| Crystal | System | Functional | Remark | Result |
|---|---|---|---|---|
| gas-phase reaction GeI4 → GeI3 + I | - | ωB97M(2)//PBE0-D3(BJ) | - | BDE at 298 K 226.5 kJ/mol |
| gas-phase reaction AsH2(OEt) → AsH2 + OEt | - | ωB97M-V//PBE0-D3(BJ) | not checked against measurements | BDE at 298 K 272.2 kJ/mol; free energy change ΔG for the reaction at 298 K, 1 bar 219 kJ/mol; free energy change ΔG for the reaction at 500 K, 1 bar 182 kJ/mol; free energy change ΔG for the reaction at 700 K, 1 bar 146 kJ/mol |
| gas-phase reaction Ir(MeCp)(C4H6) → Ir(C4H6) + MeCp | C4H6: butadiene | ωB97M(2)//PBE0-D3(BJ) | not checked against measurements | BDE at 298 K 560.8 kJ/mol |
| gas-phase reaction HfCl3(NHMe) → HfCl3 + NHMe | - | CCSD(T)//PBE0-D3(BJ) | not checked against measurements | BDE at 298 K 425.9 kJ/mol |
| the gas-phase reaction SbCl3(NH2Me) → SbCl3 + MeNH2 | - | r2SCAN-D4//PBE0-D3(BJ) | not checked against measurements | BDE at 298 K 54.4 kJ/mol |
| the gas-phase reaction HfCp2(OtBu)2 → HfCp2(OtBu) + OtBu | - | ωB97M-V//PBE0-D3(BJ) | not checked against measurements | BDE at 298 K 424.5 kJ/mol; free energy change ΔG for the reaction at 298 K, 1 bar 363 kJ/mol; free energy change ΔG for the reaction at 500 K, 1 bar 320 kJ/mol; free energy change ΔG for the reaction at 700 K, 1 bar 276 kJ/mol |
| the gas-phase reaction SnCl2(NH2)2 → SnCl(NH2)2 + Cl | - | ωB97M-V//PBE0-D3(BJ) | - | BDE at 298 K 372.0 kJ/mol; free energy change ΔG for the reaction at 298 K, 1 bar 329 kJ/mol; free energy change ΔG for the reaction at 500 K, 1 bar 299 kJ/mol; free energy change ΔG for the reaction at 700 K, 1 bar 270 kJ/mol |
| gas-phase reaction SnF2Cl2 → SnFCl2 + F | - | ωB97M(2)//PBE0-D3(BJ) | - | BDE at 298 K 454.4 kJ/mol |